Calculated properties

Formula & Case & Method & Remark & CBM depth below vacuum [eV] \\
\hline
SnGeBi4Te8 & sheet & DFT-PBEsol & doubtful & 4.89 \\
ordered W0.5Mo0.5Se2 & two-dimensional crystal, in-plane ε_xx = ε_yy = +4.5% & HSE06@PBE & - & 3.85 \\
SnSe & two-dimensional crystal, in-plane ε_xx = ε_yy = +1.2% & DFT-PBE & - & 3.46 \\
ordered W0.5Mo0.5S2 & two-dimensional crystal, in-plane ε_xx = ε_yy = +1.5% & HSE06@PBE & - & 3.83 \\
Bi3AsSe6 & two-dimensional crystal, uniaxial strain of +4.8% parallel to the shortest primitive vector & DFT-PBE & doubtful & 5.43 \\
SiP & two-dimensional crystal, in-plane ε_xx = ε_yy = +1% & LAK & - & 3.86 \\
SnO & two-dimensional crystal & DFT (r2SCAN) & - & 2.38 \\
WSe2 & sheet, on the lattice of WS2 & HSE06@PBE & - & 3.22 \\
SbBiSeTe2 & two-dimensional crystal & DFT (LDA) & doubtful & 4.64 \\
MoSSe & two-dimensional crystal & SCAN & doubtful & 4.06 \\
In2Sb2S3Te2Se & sheet & HSE06@PBE & doubtful & 3.83 \\
GeSb2Se4 & two-dimensional crystal, uniaxial ΔL/L_0 = +2% along the in-plane direction orthogonal to a shortest lattice vector & DFT (r2SCAN) & doubtful & 4.82 \\
YSbTe2Se & two-dimensional crystal & DFT-PBE & doubtful & 4.69 \\
SnSb2Te4 & sheet, +1.2% biaxial strain in its plane & hybrid DFT (HSE06) & - & 4.46 \\
AlPN2 & two-dimensional crystal & DFT (r2SCAN) & - & 4.20 \\
Sn4S5Se3 & sheet, +2.4% biaxial strain in its plane & HSE06@PBE & doubtful & 5.02 \\
PtS2 & two-dimensional crystal, in-plane ε_xx = ε_yy = +4% & DFT-PBEsol & - & 4.79 \\
GeSb2Te4 & two-dimensional crystal & DFT-PBE & - & 4.15 \\
GeBiSbTe4 & two-dimensional crystal, in-plane ε_xx = ε_yy = +4.8% & r2SCAN+rVV10 & doubtful & 5.65 \\
ordered WS1.5Se0.5 & two-dimensional crystal & WC & doubtful & 3.92 \\
As2Se3 & two-dimensional crystal, uniaxial strain of -2.4% parallel to the shortest primitive vector & WC & - & 4.12 \\
PtTe2 & two-dimensional crystal & DFT (r2SCAN) & - & 4.09 \\
BiSbS3 & two-dimensional crystal, in-plane ε_xx = ε_yy = +0.8% & DFT (LDA) & doubtful & 5.61 \\
WSSe & two-dimensional crystal & DFT-PBEsol & doubtful & 3.97 \\
ZrSn3S8 & sheet, -1.2% biaxial strain in its plane & DFT (r2SCAN) & - & 5.78 \\
ordered ZrS1.5Se0.5 & two-dimensional crystal & LDA+SOC & - & 6.03 \\
Ga2TeSe & sheet, +2% biaxial strain in its plane & revPBE & doubtful & 4.49 \\
ordered W0.25Mo0.75O3 & two-dimensional crystal, in-plane ε_xx = ε_yy = +1% & DFT (LDA) & doubtful & 7.28 \\
MgGeI4 & two-dimensional crystal & hybrid DFT (HSE06) & - & 3.06 \\
GeSc2Se4 & two-dimensional crystal & r2SCAN+rVV10 & doubtful & 4.98 \\
Bi2SeTe2 & sheet & DFT-PBEsol & - & 4.60 \\
Bi2As2Se3TeS2 & sheet & DFT-PBEsol & - & 5.22 \\